Computed values

KSbSeS (space group P21/m) was studied in vdW-DF3-opt2, where its cell volume per atom equals 28.9 A^3/atom.

Within r2SCAN+rVV10, CuFe2HfC2O4F12 (space group C2/c) is found to have a computed band gap of 1.53 eV.

V(AsO4)F (space group P41) was studied in r2SCAN+U+rVV10 (remark: the magnetic order is undecided), where its magnetization M equals 0.00 μB/atom.

MnFeF6 (space group C2/c) was studied in r2SCAN+U, where its cell volume per atom equals 17.3 A^3/atom.